GGA-PBEsol predicts that Sn2FeTaO6 (space group P4/mmm) has a ΔHf of -1.71 eV per atom.

GGA-PBEsol predicts that Ti2Nb3CrN6 (space group Cm, monoclinic) (remark: doubtful: it includes the strain energy of another functional's geometry) has a ΔHf of -1.27 eV per atom.

WC predicts that RuNiPt2 (space group P4/mmm, tetragonal) (remark: doubtful: it includes the strain energy of another functional's geometry) has a ΔHf of 0.06 eV per atom.

GGA-PBEsol predicts that Heusler TaRu2Al has a ΔHf of -0.71 eV per atom.

PBE+D3(BJ) predicts that HfSn3S8 (space group C2/m, monoclinic) has a ΔHf of -0.79 eV per atom.

MACE-MPA-0 (machine-learned potential) predicts that BaPbTi2O6 (space group I4mm, tetragonal) (remark: doubtful: it relaxed to a cell whose proportions differ from the given one's by over 8%) has a ΔHf of -2.85 eV per atom.

PW91 predicts that Li2NaAs (space group Fm-3m, cubic) has a ΔHf of -0.62 eV per atom.

PBE+U predicts that Mn3Co3B4O12 (space group R3) has a ΔHf of -2.21 eV per atom.

GGA-PBEsol gives Pb2HfTiO6 (space group P4mm) a ΔHf of -2.46 eV per atom.

GGA-PBEsol gives PbZnSSe (space group Pmm2, orthorhombic) a ΔHf of -0.41 eV per atom.

PET-OMat-S (machine-learned potential) gives LaCeB8C4 (space group I4/mmm, tetragonal) a ΔHf of -0.01 eV per atom.

revTPSS gives ZnInAl (space group P4mm) (remark: doubtful: it includes the strain energy of another functional's geometry) a ΔHf of 0.16 eV per atom.